LDA gives La4BiS7 in P-4m2 (at p = 4 GPa) a DOS near EF (about ±0.4 eV) of 0.210 states/eV per atom.
MACE-MPA-0 (machine-learned potential) gives LaCu3O4 in Pm-3n an incompressibility of 152 GPa.
HSE06 gives HfNbS2Te2 in P3m1 a DOS near EF (about ±0.2 eV) of 0.477 states/eV per atom.
LDA gives CrAl3 in I4/mmm (uniaxially strained by -1% along [001]) (remark: not the ground state) a DOS near EF (about ±0.2 eV) of 0.618 states/eV per atom, a spin polarisation in the vicinity of the Fermi level of 29.44 %, a largest atomic spin magnetic moment of 1.722 μB, a MAE per atom (> 0 for easy axis) of 0.013 meV atom⁻¹, a Ku of 0.157 MJ/m³ and a M_orb for the most magnetic atomic species of 0.003 μB.
optB88-vdW predicts that Ga4AsBi3 in R3m has a DOS near EF (about ±0.2 eV) of 0.103 states/eV per atom.
r2SCAN gives Cu2SnBi in P3m1 an average volume per atom of 20.0 Å3/atom.
PBEsol gives LiCaBN2 in I-4m2 a static dielectric constant ε0 of 11.0.
GAM gives Ga5NPAs3 in Cm (remark: doubtful: the gap is so narrow that the bands may be crossed or inverted) a computed energy band gap of 0.13 eV.
MACE-MPA-0 (machine-learned potential) predicts that Zr3Ti3GaBi2 in P-62m (biaxially strained by +1.6% in the (0001) plane) has an average volume per atom of 21.1 Å3/atom.
evGW0@PBEsol gives ordered Mg0.5Zn0.5S in P-4m2 ((001) biaxial strain, ε∥ = +1.5%, ε⊥ = 0) a computed energy band gap of 4.07 eV.
SevenNet-l3i5 (machine-learned potential) gives Cs2RuF6 in P-3m1 a lowest Γ-point phonon frequency excluding acoustic modes (imaginary reported as negative) of 43.22 cm-1.
r2SCAN gives PtGe3SSe3 in Cm (remark: doubtful: it relaxed to a cell whose proportions differ from the given one's by over 8%) an incompressibility of 18 GPa.
r2SCAN gives RbTlRuF6 in F-43m a spin polarisation in the vicinity of the Fermi level of -100 % and a largest atomic spin magnetic moment of 1.548 μB.
HSE06 predicts that CoFe5 in Amm2 (+2.4% uniaxial strain along [100], other dimensions held) has a computed energy band gap of 0.00 eV.
PET-OMat-S (machine-learned potential) gives ordered LaP0.5As0.5 in Fd-3m an E_f of -1.57 eV per atom.
HSE06 predicts that Rb2MgCaF6 in Fm-3m has a computed energy band gap of 9.15 eV.